Computed values

Within r2SCAN, ZnAg2SiS4 (space group Pc, no. 7) (+3% biaxial strain in the (010) plane, other dimensions held) is found to have a calculated direct band gap of 2.155 eV. As measured, unstrained ZnAg2SiS4 (monoclinic, Pc) has a band gap of 3.28 eV (direct).
Within r2SCAN+D3(BJ), Bi2Te3-type indium(III) telluride (space group R-3m, no. 166) (+2.4% uniaxial strain along [0001]) is found to have a frequency of the lowest Γ-point optical mode (negative values denote imaginary frequencies) of -50.57 cm^-1.
Within LDA, PtSc3Y3Si2 (space group P-62m, no. 189) is found to have a density of states within about 0.2 eV of the Fermi energy of 1.452 states/eV per atom.
Ga2AgCuBr8 (space group C2, no. 5) (at 1.5 GPa) was studied in HSE06, where its calculated direct band gap equals 3.464 eV.